[DFT (LDA)] Ni3Al4 (C2/m), (001) surface, 13.6 Å film (remark: doubtful: it includes the strain energy of another functional's geometry): surface formation energy = 1.7 J/m²
[EAM (force field)] fcc Al, (110)-oriented surface, 8.5 Å film: surface formation energy = 1.0 J/m² [observed: Al (Fm-3m): mean surface energy = 0.98 J/m² (solid-vapor surface)]